Computed values

Q: What does GGA-PBE give for tetragonal LuAg2 intermetallic (No. 139)?
A: The volume is 21 A^3/atom.